Calculated properties

Within r²SCAN, TiV2Rh9 (No. 123) is found to have a CIELAB lightness L* of 89, an a* (CIELAB colour) of -2, a colour coordinate b* of 0.00 and a CIELAB chroma of 2.